Computed values

compound; symmetry; system; method; remark; result; experiment
In4HgAs4Se; R3m; -; PET-OMat-S (machine-learned potential); -; lowest optical phonon at the zone centre (negative if imaginary) 22.25 cm⁻¹; -
La2ZnCu; Amm2; -; PET-OMat-S (machine-learned potential); -; lowest optical phonon at the zone centre (negative if imaginary) 67.86 cm⁻¹; -
Te2O3F2; P-1; +2% (001) biaxial strain; r2SCAN+D3(BJ); -; lowest optical phonon at the zone centre (negative if imaginary) 75.23 cm⁻¹; -
PdNiVTi5; Pmm2; +4.5% (100) biaxial strain; HSE; -; lowest optical phonon at the zone centre (negative if imaginary) 123.0 cm⁻¹; -
Sn2Ni2ScLa; P-3m1; P = 2 GPa; r²SCAN; -; lowest optical phonon at the zone centre (negative if imaginary) 93.71 cm⁻¹; -
CuRuMo2; Cmmm; -; HSE; -; lowest optical phonon at the zone centre (negative if imaginary) 61.03 cm⁻¹; -
SnGeO2; P4/nmm; -; rVV10; -; lowest optical phonon at the zone centre (negative if imaginary) -46.85 cm⁻¹; -
β-gallium(III) nitride; -; +1.5% [111] uniaxial strain; GGA-PBEsol; -; "lowest optical phonon at the zone centre (negative if imaginary) 521.1 cm⁻¹; mean lattice thermal conductivity at 300 K 193.9 W/(m K); lattice thermal conductivity across the c axis at 300 K 196.6 W/(m K); lattice thermal conductivity along the c axis at 300 K 188.6 W/(m K); mean lattice thermal conductivity at 300 K with a single isotope of each element 269.8 W/(m K)"; "GaN (P63mc): thermal conductivity 2 W/(cm K) (single crystal, 1e+18 carriers per cm³, in the basal plane, 298 K, n-type, laser flash), thermal conductivity 2 W/(cm K) (single crystal, 1e+18 carriers per cm³, along c, 298 K, n-type, laser flash); unstrained GaN (wurtzite, P63mc): thermal conductivity 2.25 W/(cm K) (300 K)"
SbTeO; I4/mmm; -; HSE; -; lowest optical phonon at the zone centre (negative if imaginary) -158.4 cm⁻¹; -
CoFCl; P2_1/m; -; DFT-LDA; doubtful: it relaxed to a cell whose proportions differ from the given one's by over 8%; lowest optical phonon at the zone centre (negative if imaginary) 130.5 cm⁻¹; -
ZrN; P-62m; +2.4% biaxial strain in the (0001) plane; GGA-PBEsol; -; lowest optical phonon at the zone centre (negative if imaginary) 131.8 cm⁻¹; -
Ru2Si; P-62m; in the unit cell of Co2Si; GGA-PBEsol; -; lowest optical phonon at the zone centre (negative if imaginary) 154.5 cm⁻¹; -
Sc2SSeH2; P-3m1; -; GGA-PBEsol; -; lowest optical phonon at the zone centre (negative if imaginary) 155.8 cm⁻¹; -
AlCu2Ti; Fm-3m; -; PET-OMAD-S (machine-learned potential); -; lowest optical phonon at the zone centre (negative if imaginary) 132.2 cm⁻¹; -
Mg2CdZnTe4; I-42m; -; GGA-PBEsol; -; "lowest optical phonon at the zone centre (negative if imaginary) 44.39 cm⁻¹; mean electronic relative permittivity 7.088; mean lattice thermal conductivity at 300 K 5.428 W/(m K); lattice thermal conductivity across the c axis at 300 K 5.638 W/(m K); mean lattice thermal conductivity at 300 K with a single isotope of each element 5.539 W/(m K); long-wavelength refractive index (mean over directions) 2.662"; -
SnSi3; P-4m2; -; GGA-PBEsol; -; "lowest optical phonon at the zone centre (negative if imaginary) 91.38 cm⁻¹; mean lattice thermal conductivity at 300 K 49.66 W/(m K); lattice thermal conductivity across the c axis at 300 K 54.72 W/(m K); mean lattice thermal conductivity at 300 K with a single isotope of each element 55.26 W/(m K)"; -
CoRuTa; P6_3/mmc; P = 3 GPa; PET-OMat-S (machine-learned potential); -; lowest optical phonon at the zone centre (negative if imaginary) 85.43 cm⁻¹; -
SnCu4SiS6; Cm; -1.2% (001) biaxial strain; r²SCAN; -; lowest optical phonon at the zone centre (negative if imaginary) 63.41 cm⁻¹; -
alpha-V2O5; Pmmn; -1% biaxial strain in the (001) plane; GGA-PBEsol; -; "lowest optical phonon at the zone centre (negative if imaginary) 63.25 cm⁻¹; mean electronic relative permittivity 5.284; long-wavelength refractive index (mean over directions) 2.299"; unstrained V2O5 (Pmmn): electronic permittivity 4, refractive index 2.42
AlHfNi6; P-6m2; -; MACE-MPA-0 (machine-learned potential); -; lowest optical phonon at the zone centre (negative if imaginary) 94.42 cm⁻¹; -
MnP-type PdSi; Pnma; -3.6% uniaxial strain along [001]; r²SCAN; -; lowest optical phonon at the zone centre (negative if imaginary) 82.98 cm⁻¹; -
In3GaTeS3; Pm; -; PET-MAD-S 1.6 (machine-learned potential); -; lowest optical phonon at the zone centre (negative if imaginary) 40.42 cm⁻¹; -
β-bismuth tetratitanate; -; +0.5% [010] uniaxial strain; GGA-PBEsol; -; lowest optical phonon at the zone centre (negative if imaginary) -32.54 cm⁻¹; -
InCoRuSc; F-43m; -; HSE; -; lowest optical phonon at the zone centre (negative if imaginary) 188.1 cm⁻¹; -